Computed values

## Cs₃NaAg₂F₉ in #164
r2SCAN results
ΔE to next VB (same spin): 0.20 eV

## PdRhGeO₆ in #102
r2SCAN results
magnetic moment on the rhodium atom: 0.44 μ_B

## Ti₂FeNiIr₂Ga₂ in #115
r2SCAN results
calculated band gap in the presence of spin-orbit coupling: 0.00 eV

## Ta₆O₁₃ in #12
r2SCAN results
lightness (L*): 56
a*: 5
yellowness (b*): 8
C* (CIELAB color): 10

## molybdenum tetrafluoride oxide in #14
r²SCAN+rVV10 results
Pugh ratio (K/G): 1.78
longitudinal sound velocity vL: 2.85 km s⁻¹
transverse speed of sound: 1.62 km s⁻¹
average sound speed v_avg: 1.80 km s⁻¹
ΘD: 222 K
minimal lattice thermal conductivity (k_min): 0.58 W/mK

## AgSe₄ in #14
r²SCAN+rVV10 results
small-sphere absorption in water over the 400–700 nm range: 39 μm²/μm³
small-sphere absorption in water over the 700–1350 nm range: 6.1 μm²/μm³

## MoNi2Pd in Pmmm
r2SCAN results
formation enthalpy: 0.03 eV/atom

## In2GaAlSe6 in C2/c
r²SCAN+rVV10 results
hole effective mass along the b axis: 0.76 mₑ
hole effective mass at 20° from [101]: 1.9 mₑ
hole effective mass at 20° from the c axis: 3.6 mₑ

## Cs₂AgNp₃S₈ in #1
r²SCAN+rVV10 results
effective density of states for holes at T = 300 K: 6e+19 per cm³
ΔE to next VB (same spin): 0.07 eV
ΔE to VB top of opposite spin: 0.23 eV

## C₂₄H₂₈O₁₁S₂ in #5
r²SCAN+rVV10 results
electron m* (∥ b): 2.4 mₑ

## Cs₂NaCoO₄ in #11
r²SCAN+U results
average electron effective mass: 10.00 mₑ

## Pd₆Cu₃In in #11
r2SCAN results
mean Bader effective charge QB of Pd: -0.26 e
mean Bader effective charge QB of Cu: 0.25 e
mean Bader effective charge QB of In: 0.81 e